Calculated properties

- monoclinic HfVS₄ (space group Pc, No. 7): TPSS net magnetic moment 0.17 μB per atom
- rhombohedral CdCoS₂ (space group R3m, No. 160): DFT (PBEsol) net magnetic moment 0.46 μB per atom
- rhombohedral CdMnSeTe (space group R3m, No. 160): revTPSS (remark: not the ground state) net magnetic moment 1.25 μB per atom
- vanadium diselenide (VSe₂), isolated sheet: DFT (PBEsol) net magnetic moment 0.12 μB per atom